When N substituting for O (site 5 of 6) in MgZnO2 (Cm) (8.33% N) is calculated with DFT (PBE), the a is 11.91 Å, the unit-cell edge length b is 3.311 Å, the lattice parameter c is 7.740 Å, the average distance from the dopant site to its 4 nearest neighbors is 2.032 Å and the relative change in volume per atom is 0.849 %.

We ran DFT (r2SCAN) on germanium substituting for silicon (Ge_Si) (4-fold site) in CoNiSi4 (R-3m, rhombohedral) (25% Ge-doped) and found that its a is 3.812 Å, its lattice parameter c is 18.80 Å, its average distance from the dopant site to its 4 nearest neighbors is 2.358 Å and its relative change in volume per atom is 4.005 %.

When Si2TiZr (Pmn21, orthorhombic) is calculated with DFT (PBEsol), the a is 3.700 Å, the unit-cell edge length b is 6.697 Å, the lattice parameter c is 5.141 Å, the mass density is 5.090 g/cm³, the ⟨dNN⟩ is 2.525 Å and the shortest interatomic contact is 2.426 Å.

We ran DFT (PBEsol) on wurtzite GaSb and found that its a is 4.299 Å, its lattice parameter c is 7.086 Å, its mass density is 5.606 g/cm³, its ⟨dNN⟩ is 2.638 Å and its shortest interatomic contact is 2.638 Å. In the lab, GaSb (F-43m) shows a density of 5.6137 g/cm³ (single crystal, 298 K).

We ran DFT (PBEsol) on Li2O7PbTa2 (I4/mmm, tetragonal) and found that its a is 3.960 Å, its lattice parameter c is 18.16 Å, its mass density is 8.106 g/cm³, its ⟨dNN⟩ is 2.038 Å and its mean nearest-neighbour (NN) distance of lead for a coordination number of 12 is 2.785 Å.

We ran DFT (PBEsol) on InGaP2 (P3m1) and found that its a is 7.988 Å and its lattice parameter c is 6.551 Å.

We ran DFT (r2SCAN) on phosphorus substituting for tellurium (P_Te) in hexagonal CdTe (1 out of 18) and found that its a is 4.599 Å, its lattice parameter c is 7.558 Å, its average distance from the dopant site to its 4 nearest neighbors is 2.516 Å and its relative change in volume per atom is -1.927 %.

When PbGe7 (P3m1) is calculated with DFT (PBE), the a is 4.168 Å and the lattice parameter c is 13.86 Å.

When O substituting for N in MoN (P63/mmc) (1 in 16) is calculated with DFT (PBEsol), the a is 2.831 Å, the lattice parameter c is 11.34 Å, the average distance from the dopant site to its 6 nearest neighbors is 2.211 Å and the relative change in volume per atom is 0.320 %.

We ran PBE+D3(BJ) on SbScSeTe2 (Cm, monoclinic) and found that its a is 13.84 Å, its unit-cell edge length b is 3.900 Å, its lattice parameter c is 9.872 Å, its mass density is 6.253 g/cm³, its ⟨dNN⟩ is 2.876 Å and its lattice parameter β (conventional cell) is 93.14 deg.

When GaIn3Se3Te (P3m1, trigonal) is calculated with PBE+D3(BJ), the a is 4.056 Å and the lattice parameter c is 16.54 Å.

When strontium substituting for scandium (Sr_Sc) (site 2 of 3) in AlN2Sc (Cm, monoclinic) (16.7% Sr-doped) is calculated with DFT (PBE), the a is 17.91 Å, the unit-cell edge length b is 3.334 Å, the lattice parameter c is 5.206 Å, the average distance from the dopant site to its 4 nearest neighbors is 2.429 Å and the relative change in volume per atom is 4.045 %.